DFT results

V + Ag system (two neutral atoms in free space), lowest electronic state found, relative to the separate atoms | scalar-relativistic ωB97M-V (remark: not checked against measurements) | interatomic potential at 0.6 Å 1006.8 eV | interatomic potential at 0.7 Å 560.6 eV | interatomic potential at 0.8 Å 326.9 eV | interatomic potential at 0.9 Å 199.5 eV | interatomic potential at 1 Å 125.6 eV | interatomic potential at 1.1 Å 80.55 eV
Ne + Zr system (two neutral atoms in free space), lowest electronic state found, relative to the separate atoms | scalar-relativistic Hartree-Fock (remark: not checked against measurements) | interatomic potential at 0.2 Å 7656.4 eV | interatomic potential at 0.25 Å 4794.5 eV | interatomic potential at 0.3 Å 3132.9 eV | interatomic potential at 0.35 Å 2134.6 eV | interatomic potential at 0.4 Å 1514.1 eV | interatomic potential at 0.45 Å 1111.6 eV